Compound & Symmetry & Functional & C$_{33}$ [GPa] & C$_{44}$ [GPa] & C$_{66}$ [GPa] \\
\hline
rubidium tetrachlorocuprate (Rb$_{2}$CuCl$_{4}$) & Cmce, no. 64 & rev-vdW-DF2 & 28.1 & 14.1 & 4.1 \\